Cu2HgSnSeS3 (space group Cm); r2SCAN+rVV10; mean atomic volume: 22 Å³ per atom
Hg2Nb2O7 (space group Fd-3m); DFT-r2SCAN; ρ$_{calc}$: 8.06 g cm⁻³; energy above the convex hull of competing phases: -11 meV atom⁻¹; cohesive energy per atom: 5.06 eV per atom
cubic MoTcO$_{6}$ (space group Fm$\bar{3}$m, no. 225); DFT-r2SCAN; bulk modulus B: 234 GPa
cubic CuPt$_{2}$S$_{4}$ (space group Fd$\bar{3}$m, no. 227); DFT-r2SCAN; enthalpy of formation: -0.4 eV per atom
monoclinic TiSi$_{3}$O$_{8}$ (space group P2, no. 3); DFT-HSE06; calculated direct gap E$_{g}$^dir: 6.09 eV; ρ$_{calc}$: 2.50 g cm⁻³; energy above the convex hull of competing phases: 35 meV atom⁻¹
monoclinic Hf$_{9}$C$_{4}$N$_{6}$ (space group C2/c, no. 15); DFT-r2SCAN; mean atomic volume: 12 Å³ per atom
Ba5Hf3C2O10 (space group Pmma); DFT-r2SCAN; enthalpy of formation: -3.0 eV per atom
orthorhombic BiAs$_{3}$O$_{6}$ (space group P2$_{1}$2$_{1}$2$_{1}$, no. 19); DFT-r2SCAN; magnetic moment: 0.0 μ_B/atom
Zr8C2N (space group C2/m), (111) surface; r2SCAN+rVV10; E$_{vac}$ − E$_{F}$: 3.4 eV
alpha-bismuth trioxide(010) slab; DFT-r2SCAN; surface energy σ: 0.3 J m-2
rhombohedral K$_{6}$ZnAs$_{2}$Te(0001) slab (space group R$\bar{3}$m, no. 166); r2SCAN+rVV10; IE (semilocal DFT): 2.70 eV; semi-local DFT electron affinity (EA): 1.43 eV
VGaAl2 (space group I4/mmm); DFT-HSE06; calculated band gap E$_{g}$: 0.0 eV